DFT results

Crystal  Space group  Method  Bulk modulus [GPa]
hexagonal Zr7HfTi  No. 187  PET-OMAD-S (machine-learned potential)  97
hexagonal CoTi3Hf3Sb2  No. 189  r2SCAN meta-GGA  130
InAl2BP4  Amm2  DFT (PBEsol)  86
trigonal Al2ZrHf3  No. 164  r2SCAN meta-GGA  115
orthorhombic PdMo2Hf3  No. 65  MACE-MPA-0 (machine-learned potential)  156
orthorhombic NbRb3S2Te2  No. 42  HISS  13
tetragonal NbTi2Mg  No. 123  DFT (PBEsol)  84
hexagonal AlCrTiC  No. 187  MACE-MPA-0 (machine-learned potential)  158